Simulation summary

Task: estimate the SevenNet-0 (machine-learned potential) result for HfO<sub>6</sub>PbZn<sub>2</sub> (R3, #146).
Answer: bulk modulus B<sub>0</sub> 141 GPa

Q: What does HSE give for BaCa<sub>2</sub>Sn (Cmcm, #63)?
A: The bulk modulus B<sub>0</sub> is 23 GPa.

Task: estimate the rev-vdW-DF2 result for CuScTe<sub>2</sub> (Pm, #6) (on the lattice of CuAlTe2).
Answer: bulk modulus B<sub>0</sub> 36 GPa

Task: estimate the GGA-PBEsol result for Hg<sub>3</sub>MgS<sub>2</sub>Se<sub>2</sub> (Fmm2, #42).
Answer: bulk modulus B<sub>0</sub> 54 GPa

Task: estimate the MACE-MPA-0 (machine-learned potential) result for La<sub>2</sub>NOPd<sub>4</sub>Si<sub>4</sub> (P4/mmm, #123).
Answer: bulk modulus B<sub>0</sub> 133 GPa

Task: estimate the PET-MAD-S 1.6 (machine-learned potential) result for Au<sub>2</sub>Ga<sub>2</sub>LaMg<sub>2</sub> (R-3m, #166).
Answer: bulk modulus B<sub>0</sub> 81 GPa

Task: estimate the GGA-PBEsol result for MnPt<sub>12</sub>Ti<sub>3</sub> (Im-3m, #229) (on the lattice of MnCr3Pt12).
Answer: bulk modulus B<sub>0</sub> 291 GPa

Q: What does PET-OMAD-S (machine-learned potential) give for InPbBi (Cm)?
A: The bulk modulus B<sub>0</sub> is 43 GPa.

Q: What does PET-OMAD-S (machine-learned potential) give for Al<sub>2</sub>CaP<sub>2</sub> (R-3m, #166)?
A: The bulk modulus B<sub>0</sub> is 68 GPa.

Q: What does GGA-PBEsol give for Co<sub>3</sub>Pd<sub>2</sub>Si<sub>5</sub> (P4/mmm, #123) (on the lattice of Co3Ni2Si5)?
A: The bulk modulus B<sub>0</sub> is 329 GPa.

Task: estimate the vdW-DF-C09 result for CsPdRbSi<sub>2</sub> (P3m1, #156).
Answer: bulk modulus B<sub>0</sub> 22 GPa

Q: What does PET-OMAD-S (machine-learned potential) give for ordered Cs<sub>0.5</sub>K<sub>2.5</sub>Sb (P3m1, #156)?
A: The bulk modulus B<sub>0</sub> is 12 GPa.